Formula & Symmetry & System & Method & Minimum Cl-Ti distance [Å] & Minimum Cl-Al distance [Å] & Shortest distance from Cl to any Al site of the undistorted host lattice [Å] \\
\hline
Ti$_{2}$AlC & P6$_{3}$/mmc, #194 & Cl$_{\mathrm{i}}$ defect, most stable site, Cl next to 2 Ti and 3 Al & r²SCAN & 2.29 & 2.39 & 1.76 \\